Calculated properties

formula; symmetry; case; method; remark; defect formation enthalpy ΔHf [eV]
Pd3 Pt12 Ru1; P4/mmm; neutral platinum vacancy (site 4 of 5), 32-atom cell, μi = μi(pure element); DFT (PBEsol); -; 1.29
Al6 As2 P3 Sb1; Cm; neutral antisite arsenic on the phosphorus sublattice (site 1 of 3), 36-atom cell, μi = μi(pure element); HSE06 hybrid DFT; doubtful: it includes the strain energy of another functional's geometry; 0.14
Hf2ZrNi4Sb4; I-42m; neutral Sb-on-Hf antisite, 33-atom cell, from the pure elements; r2SCAN+rVV10; doubtful: it includes the strain energy of another functional's geometry; 3.33
Bi1 Ca1 O3; C2/c; neutral oxygen vacancy (site 2 of 3), 40-atom cell, μi = μi(pure element); r2SCAN+D3(BJ)-ATM; -; 1.90
Co6ZrSi4; P-6m2; neutral H interstitial, 33-atom cell, from the pure elements; r2SCAN meta-GGA; -; 0.53
N5 Ta1 W4; P-6m2; neutral nitrogen vacancy (site 3 of 3), 40-atom cell, μi = μi(pure element); vdW-DF-cx; doubtful: it includes the strain energy of another functional's geometry; 0.63
Gd3 In1 O6; Cmc21; neutral antisite indium on the gadolinium sublattice (site 1 of 2), 40-atom cell, μi = μi(pure element); DFT (PBEsol); -; 5.66
Ta5W5Mo2; C2/m; neutral Ta vacancy (next to 2 Mo, 2 Ta and 4 W), 36-atom cell, from the pure elements; r2SCAN+D3(BJ)-ATM; -; 4.25
Fe1 La2 O6 Pd1; R-3; neutral lanthanum vacancy, 30-atom cell, μi = μi(pure element); HSE06 hybrid DFT; "not the ground state; doubtful: it includes the strain energy of another functional's geometry"; 8.24
Au1 In1 Zr1; P63/mmc; neutral indium vacancy, 36-atom cell, μi = μi(pure element); r2SCAN+SOC; -; 0.83
BaSrAgSb; F-43m; neutral Sr-on-Sb antisite, 32-atom cell, from the pure elements; DFT (PBEsol); -; 3.56
HfNi4Al3; R-3m; neutral Ni vacancy (next to 5 Al, 3 Hf and 6 Ni), 32-atom cell, from the pure elements; PET-OMat-S (machine-learned potential); -; 0.97
S6 Ti1 Zr2; P-3m1; neutral antisite zirconium on the titanium sublattice, 36-atom cell, μi = μi(pure element); r2SCAN+D3(BJ); -; -1.10
YMnRuC2; I-4m2; neutral Y vacancy, 25-atom cell, from the pure elements; DFT (PBEsol); -; 3.47
Hg1 S1; P42/mnm; neutral sulfur vacancy, Hg-rich case, periodic cell with 32 atoms; PET-MAD-S 1.6+D3(BJ) (machine-learned potential); -; 0.84
Mo1 S8 Ta1 Ti2; Imm2; neutral antisite tantalum on the titanium sublattice, 24-atom cell, μi = μi(pure element); MACE-MPA-0 (machine-learned potential); doubtful: it includes the strain energy of another functional's geometry; -0.03